Calculated properties

aqueous ligand exchange reaction [SiO2(OH)2]²⁻ + C2H4O3 → [SiO(C2H2O3)(OH)2]²⁻ + H2O, ligand, in any protonation state: glycolate / ωB97M-V/SMD//B3LYP-D4 with no outer waters (remark: not checked against measurements, and ωB97M-V/SMD's mean absolute error on binding constants is 8.1 log units) / common logarithm of the reaction equilibrium constant at 25 °C: 15.1 / standard reaction Gibbs energy at 25 °C: -85.9 kJ mol⁻¹
aqueous-phase ligand exchange between [Zr(OH)4(H2O)2] and C3H6O3 yielding [Zr(C3H4O3)(OH)2(H2O)3] + H2O, ligand, in any protonation state: L-lactate / DLPNO-CCSD(T)/CBS//B3LYP-D4 plus ωB97M-V/SMD solvation with no outer waters (remark: not checked against measurements, and ωB97M-V/SMD's mean absolute error on binding constants is 8.1 log units) / common logarithm of the reaction equilibrium constant at 25 °C: 6.3
the aqueous equilibrium [Ge(OH)4] + C2H4O3 ⇌ [Ge(C2H2O3)(OH)2(H2O)] + H2O, ligand, in any protonation state: glycolate / PBE0-D3(BJ)/SMD//B3LYP-D4 with no outer waters (remark: not checked against measurements, and ωB97M-V/SMD's mean absolute error on binding constants is 8.1 log units) / common logarithm of the reaction equilibrium constant at 25 °C: -1.3
proton-assisted ligand exchange of aqueous [Hf(OH)4(H2O)2] with Br⁻ ([Hf(OH)4(H2O)2] + Br⁻ + H⁺ ⇌ [HfBr(OH)3(H2O)2] + H2O) / ωB97M-V/SMD//B3LYP-D4 with 12 explicit outer waters (remark: not checked against measurements, and ωB97M-V/SMD's mean absolute error on binding constants is 1.8 log units; a species may have a lower form) / common logarithm of the reaction equilibrium constant at 25 °C: 0.8 / standard reaction Gibbs energy at 25 °C: -4.7 kJ mol⁻¹
the aqueous equilibrium [Hf(OH)2(H2O)6]²⁺ + H3PO4 ⇌ [Hf(HPO4)(H2O)6]²⁺ + 2 H2O, ligand, in any protonation state: phosphate / r2SCAN-D4/SMD//B3LYP-D4 with no outer waters (remark: not checked against measurements, and ωB97M-V/SMD's mean absolute error on binding constants is 8.1 log units) / common logarithm of the reaction equilibrium constant at 25 °C: 7.5
aqueous-phase ligand exchange between [Ge(OH)4] and C4H6O6 yielding [Ge(C4H4O6)(OH)2(H2O)] + H2O, ligand, in any protonation state: L-tartrate / ωB97M-V/SMD//B3LYP-D4 with no outer waters (remark: not checked against measurements, and ωB97M-V/SMD's mean absolute error on binding constants is 8.1 log units) / common logarithm of the reaction equilibrium constant at 25 °C: -0.2 / standard reaction Gibbs energy at 25 °C: 0.9 kJ mol⁻¹
reaction [VO(OH)3] + C2H4O2 ⇌ [VO(C2H3O2)(OH)2(H2O)] in aqueous solution, ligand, in any protonation state: acetate / DLPNO-CCSD(T)/CBS//B3LYP-D4 plus ωB97M-V/SMD solvation with no outer waters (remark: not checked against measurements, and ωB97M-V/SMD's mean absolute error on binding constants is 8.1 log units; a large T1 diagnostic) / common logarithm of the reaction equilibrium constant at 25 °C: -1.3
[Zr(OH)2(H2O)6]²⁺ + NH3 ⇌ [Zr(NH3)(OH)2(H2O)5]²⁺ + H2O in water / ωB97M-V/SMD//B3LYP-D4 with 12 explicit outer waters plus a DLPNO-CCSD(T) correction found without them (remark: not checked against measurements, and ωB97M-V/SMD's mean absolute error on binding constants is 1.8 log units) / common logarithm of the reaction equilibrium constant at 25 °C: -0.3